Si₀.₅Ge₀.₅ contacted by an amorphous Ti₀.₃₃(Si,Ge)0.67 film containing phosphorus on germanium site 5 (adjacent to 3 Ti, 2 Ge and 1 Si, sample 4) by DFT (r2SCAN) → volume change on adding the dopant -1.46 Å^3, residual energy following removal of the dopant impurity 0.0015 eV, magnitude of the residual volume change ΔV_res after dopant removal 0.27 Å^3
Se for Ge in plane 5 (site 8, with 1 Ge and 3 Si as neighbours) at a contact of amorphous Ti0.50(Si,Ge)0.50 on Si0.5Ge0.5, wide sample 3 by DFT (r2SCAN) → volume change on adding the dopant 4.91 Å^3, residual energy following removal of the dopant impurity 0.00092 eV, magnitude of the residual volume change ΔV_res after dopant removal 0.44 Å^3
B substituting for Si in plane 2 (site 1, 4 Si neighbors) at the a-Ti₀.₅₀Si₀.₅₀/Si interface, sample 14 by DFT (r2SCAN) → volume change on adding the dopant -5.61 Å^3, residual energy following removal of the dopant impurity -0.00015 eV, magnitude of the residual volume change ΔV_res after dopant removal 0.38 Å^3
Ga for Ge in the film (site 3, with 4 Ti and 2 Si as neighbours) at a contact of amorphous Ti0.33(Si,Ge)0.67 on Si0.5Ge0.5, sample 3 by DFT (r2SCAN) → volume change on adding the dopant 0.450 Å^3, residual energy following removal of the dopant impurity 0.00088 eV, magnitude of the residual volume change ΔV_res after dopant removal 0.052 Å^3
As for Si in plane 4 (site 4, with 4 Si as neighbours) at a contact of amorphous Ti0.50Si0.50 on Si, sample 14 by DFT (r2SCAN) → volume change on adding the dopant 3.57 Å^3, residual energy following removal of the dopant impurity 0.00033 eV, magnitude of the residual volume change ΔV_res after dopant removal 0.082 Å^3
Si₀.₅Ge₀.₅ contacted by an amorphous Ti₀.₃₃(Si,Ge)0.67 film containing boron on germanium site 5 (adjacent to 3 Ti, 2 Ge and 1 Si, sample 4) by DFT (r2SCAN) → volume change on adding the dopant -2.70 Å^3, residual energy following removal of the dopant impurity 0.00029 eV, magnitude of the residual volume change ΔV_res after dopant removal 0.23 Å^3
In substituting for Si in plane 2 (site 2, 4 Si neighbors) at the a-Ti₀.₃₃Si₀.₆₇/Si interface, sample 4 by DFT (r2SCAN) → volume change on adding the dopant 5.19 Å^3, residual energy following removal of the dopant impurity 0.0013 eV, magnitude of the residual volume change ΔV_res after dopant removal 0.12 Å^3
C dopant occupying Si site 3 in plane 2 of an amorphous Ti₀.₅₀Si₀.₅₀ contact to Si (1 Ti and 4 Si nearest neighbors, sample 4) by DFT (r2SCAN) → volume change on adding the dopant -20.3 Å^3, residual energy following removal of the dopant impurity 0.00055 eV, magnitude of the residual volume change ΔV_res after dopant removal 0.0052 Å^3
amorphous Ti₀.₅₀(Si,Ge)0.50 contact to Si₀.₅Ge₀.₅ with Si replaced by As at film site 22 (neighbouring atoms 7 Ti, 1 Ge and 1 Si, wide sample 4) by DFT (r2SCAN) → volume change on adding the dopant 2.57 Å^3, residual energy following removal of the dopant impurity 8e-05 eV, magnitude of the residual volume change ΔV_res after dopant removal 0.18 Å^3
Se dopant occupying Si site 4 in plane 2 of an amorphous Co₀.₅₀Si₀.₅₀ contact to Si (1 Co and 4 Si nearest neighbors, sample 2) by DFT (r2SCAN) → volume change on adding the dopant 9.13 Å^3, residual energy following removal of the dopant impurity 0.0011 eV, magnitude of the residual volume change ΔV_res after dopant removal 0.031 Å^3
tin interstitial at site 1, 7-fold coordinated by Si, in an amorphous Mo₀.₃₃Si₀.₆₇ contact layer on silicon (sample 3) by DFT (r2SCAN) → volume change on adding the dopant 9.77 Å^3, residual energy following removal of the dopant impurity 0.00047 eV, magnitude of the residual volume change ΔV_res after dopant removal 0.16 Å^3
Al substituting for Si in plane 3 (site 1, 4 Si neighbors) at the a-Ti₀.₅₀Si₀.₅₀/Si interface, sample 2 by DFT (r2SCAN) → volume change on adding the dopant 0.0293 Å^3, residual energy following removal of the dopant impurity 0.00039 eV, magnitude of the residual volume change ΔV_res after dopant removal 0.11 Å^3
S for Si in the film (site 13, with 6 Ti and 1 Si as neighbours) at a contact of amorphous Ti0.50Si0.50 on Si, sample 8 by DFT (r2SCAN) → volume change on adding the dopant 0.542 Å^3, residual energy following removal of the dopant impurity 0.00071 eV, magnitude of the residual volume change ΔV_res after dopant removal 0.081 Å^3
Ga for Si in plane 2 (site 1, with 4 Si as neighbours) at a contact of amorphous Ti0.33Si0.67 on Si, sample 2 by DFT (r2SCAN) → volume change on adding the dopant 0.638 Å^3, residual energy following removal of the dopant impurity 0.00015 eV, magnitude of the residual volume change ΔV_res after dopant removal 0.46 Å^3
Si₀.₅Ge₀.₅ contacted by amorphous Ti₀.₅₀(Si,Ge)0.50 (sample 1) with C in place of Ge at site 3 of plane 3 (neighboring atoms: 2 Ge, 2 Si) by DFT (r2SCAN) → volume change on adding the dopant -16.1 Å^3, residual energy following removal of the dopant impurity 0.00071 eV, magnitude of the residual volume change ΔV_res after dopant removal 0.23 Å^3
Ga substituting for Si in plane 3 (site 4, 4 Si neighbors) at the a-Co₀.₅₀Si₀.₅₀/Si interface, sample 3 by DFT (r2SCAN) → volume change on adding the dopant 0.702 Å^3, residual energy following removal of the dopant impurity -0.020 eV, magnitude of the residual volume change ΔV_res after dopant removal 0.82 Å^3
P substituting for Si in plane 4 (site 1, 4 Si neighbors) at the a-Ti₀.₃₃Si₀.₆₇/Si interface, sample 3 by DFT (r2SCAN) → volume change on adding the dopant -1.77 Å^3, residual energy following removal of the dopant impurity 0.00051 eV, magnitude of the residual volume change ΔV_res after dopant removal 0.37 Å^3
Sb for Si in plane 4 (site 4, with 4 Si as neighbours) at a contact of amorphous Ti0.50Si0.50 on Si, sample 14 by DFT (r2SCAN) → volume change on adding the dopant 9.08 Å^3, residual energy following removal of the dopant impurity 0.00025 eV, magnitude of the residual volume change ΔV_res after dopant removal 0.089 Å^3
a-Ti₀.₅₀(Si,Ge)0.50/Si₀.₅Ge₀.₅ junction with Si replaced by Al at site 11 of the amorphous layer (neighbors: 7 Ti + 2 Si, sample 7) by DFT (r2SCAN) → volume change on adding the dopant 2.74 Å^3, residual energy following removal of the dopant impurity 0.00041 eV, magnitude of the residual volume change ΔV_res after dopant removal 0.19 Å^3
Sn dopant occupying Si site 4 in plane 2 of an amorphous Ti₀.₅₀Si₀.₅₀ contact to Si (1 Ti and 4 Si nearest neighbors, sample 15) by DFT (r2SCAN) → volume change on adding the dopant 8.93 Å^3, residual energy following removal of the dopant impurity 0.0016 eV, magnitude of the residual volume change ΔV_res after dopant removal 0.18 Å^3
Sb substituting for Si in plane 3 (site 1, 4 Si neighbors) at the a-Pt₀.₅₀Si₀.₅₀/Si interface, sample 4 by DFT (r2SCAN) → volume change on adding the dopant 8.06 Å^3, residual energy following removal of the dopant impurity 0.0015 eV, magnitude of the residual volume change ΔV_res after dopant removal 0.062 Å^3
Si₀.₅Ge₀.₅ contacted by amorphous Ti₀.₅₀(Si,Ge)0.50 (sample 10) with In in place of Ge at site 3 of plane 5 (neighboring atoms: 2 Ge, 2 Si) by DFT (r2SCAN) → volume change on adding the dopant 3.69 Å^3, residual energy following removal of the dopant impurity 0.00046 eV, magnitude of the residual volume change ΔV_res after dopant removal 0.45 Å^3
Sb substituting for Si in plane 3 (site 4, 4 Si neighbors) at the a-Co₀.₅₀Si₀.₅₀/Si interface, sample 2 by DFT (r2SCAN) → volume change on adding the dopant 8.77 Å^3, residual energy following removal of the dopant impurity 0.00067 eV, magnitude of the residual volume change ΔV_res after dopant removal 0.47 Å^3
P substituting for Si in plane 4 (site 1, 4 Si neighbors) at the a-Co₀.₅₀Si₀.₅₀/Si interface, sample 1 by DFT (r2SCAN) → volume change on adding the dopant -1.84 Å^3, residual energy following removal of the dopant impurity 0.00038 eV, magnitude of the residual volume change ΔV_res after dopant removal 0.13 Å^3